crystal; symmetry; case; functional; remark; electron band mass [m_e]; measured
HfZr2TiO8; Pm; uniaxial strain ε = +1.2% along [100]; DFT-PBE; -; 1.24; -
LuNbO4; P-4m2; -; TPSS; doubtful; 0.59; -
In2GaAlSe6; Cm; -; DFT (r2SCAN); -; 0.15; -
Li2TaNbO6; R-3; uniaxial strain ε = +1.6% along [1-100]; DFT-PBE; doubtful; 0.62; -
Tl2MgZnH6; Fm-3m; -; WC; -; 0.24; -
zinc blende GaN; F-43m; (110)-plane biaxial strain: +3%, cell clamped out of plane; rev-vdW-DF2; -; 0.10; unstrained GaN (zincblende, F-43m): electron mass 0.15 m_e (band edge)
ordered In0.5Ga1.5O3; R3; biaxially strained by +2% in the (0001) plane; DFT-PBEsol; -; 0.18; -
W4S3Se4Te; Cm; uniaxial strain ε = -1.6% along [010]; rev-vdW-DF2; doubtful; 0.49; -
2H-AgInO2; P63/mmc; -; DFT (LDA); doubtful: the differences between the cells may be largely numerical noise or rounding; 0.30; -
Sr2ZrSnO6; Pmm2; -; WC; -; 0.31; -
WMoS3Te; P3m1; biaxially strained by +1.5% in the (0001) plane; DFT (LDA); doubtful: the gap is so narrow that the bands may be inverted; 0.36; -
MgGeNP; P3m1; +2% uniaxial strain along [11-20]; LAK; -; 0.32; -
t-Se; -; biaxially strained by +1% in the (0001) plane; r²SCAN+D3(BJ); -; 0.24; -
SnGePCl; -; two-dimensional crystal, +2.25% equibiaxial in-plane strain; DFT-PBE; doubtful: the k-points may have missed a band edge, or a crossing of bands; 0.58; -
YTaO4; Cmmm; -; WC; doubtful; 0.87; -
Ba2ScTaO6; Pmm2; uniaxial strain ε = +3% along [100]; DFT (r2SCAN); doubtful; 0.54; -
GeSi2O6; C2; uniaxial strain ε = +1.2% along [001]; GLLB-SC; -; 0.58; -
ordered In0.5Al0.5N; P3m1; biaxially strained by +1% in the (0001) plane; AM05; -; 0.14; -
ScInAlN3; P3m1; -; LAK; -; 0.61; -
Pb2HfTiO6; I4mm; -; DFT-PBEsol; doubtful; 0.85; -
cubic BaTiO3; -; -; PBE+U; -; 0.69; BaTiO3 (phase not stated): electron mass 10 m_e (smallest effective mass, slightly oxygen-deficient)
BiSbSe3; -; sheet; DFT-PBEsol; -; 0.11; -
BaSrZr2O6; Amm2; biaxially strained by +4.5% in the (001) plane; DFT-PBEsol; -; 0.48; -
Na3SbS4; I-43m; at 0.5 GPa; GLLB-SC; -; 1.01; -
cubic perovskite PbTiO3; -; -; RPBE; doubtful; 0.71; -
Hf2Se3S; -; sheet, -0.8% uniaxial strain along a shortest lattice vector; revTPSS; -; 0.32; -
cubic CaTiO3; -; under 3 GPa pressure; DFT-PBEsol; -; 0.53; -
chalcopyrite MgGeP2; -; -; DFT-PBE; -; 0.36; -
TaNb2PO10; P4mm; using the TaNb2VO10 cell parameters; DFT-PBE; doubtful: the gap is so narrow that the bands may be inverted; 0.38; -
rock salt SrSe; Fm-3m; uniaxial strain ε = -2.4% along [001]; DFT-PBEsol; doubtful; 0.37; -
SrSc2HfO6; R32; -; DFT-PBEsol; -; 0.51; -
GeZr2O6; C222; -; DFT (r2SCAN); -; 0.66; -